LDA predicts that TaCrHfN₃ [P3m1] has a formation energy from the elements of -1.40 eV/atom.

PBEsol gives Hg₅S₂SeTe₂ [I4mm] (remark: doubtful: it includes the strain energy of another functional's geometry) a formation energy from the elements of -0.01 eV/atom.

PET-OMAD-S (machine-learned potential) gives a two-dimensional (2D) nanosheet of CaI₂ a formation energy from the elements of -1.78 eV/atom.

PBE+D3(BJ) gives AlGaSe₃ [Cm] (remark: doubtful: it includes the strain energy of another functional's geometry) a formation energy from the elements of -0.62 eV/atom.

LDA gives Pb2FeI6 [Fm-3m] a formation energy from the elements of -0.54 eV/atom.

PET-OMAD-S (machine-learned potential) predicts that Cd4SeTe3 [R3m] has a formation energy from the elements of -0.41 eV/atom.

r2SCAN predicts that PtFe₄ [I4/mmm] (remark: doubtful: it includes the strain energy of another functional's geometry) has a formation energy from the elements of -0.15 eV/atom.

PBE+D3(BJ) gives LiAlS2 [Pmmm] (remark: doubtful: it includes the strain energy of another functional's geometry) a formation energy from the elements of -0.96 eV/atom.

r2SCAN predicts that Sn₂CSi₅ [P4̄2m] has a formation energy from the elements of 0.40 eV/atom.

PBEsol predicts that TaNb₄C₂N₃ [P6̄m2] has a formation energy from the elements of -0.94 eV/atom.

r2SCAN gives Sn₂CuAg₅ [Pm] (remark: doubtful: it includes the strain energy of another functional's geometry) a formation energy from the elements of 0.06 eV/atom.

PBEsol gives GaInO₃ [Pnma] a formation energy from the elements of -1.74 eV/atom.

SevenNet-l3i5 (machine-learned potential) gives Co7Ru [Im-3m] a formation energy from the elements of 0.15 eV/atom.

PBEsol gives ordered Si₂.₅Sn₀.₅C₂ [R3m] a formation energy from the elements of 0.82 eV/atom.

MACE-MPA-0 (machine-learned potential) gives MnNi6Al [P4/mmm] a formation energy from the elements of -0.28 eV/atom.

PBEsol gives RhCu [Cmmm] a formation energy from the elements of 0.16 eV/atom.